r2SCAN+rVV10+SOC run on PtAu3 (P4/mmm) finished: density of states within about 0.4 eV of the Fermi level = 0.450 states/eV per atom
hybrid DFT (HSE06) run on La2W4PbSiGe2C2 (I4mm) finished: elastic Debye temperature = 385.8 K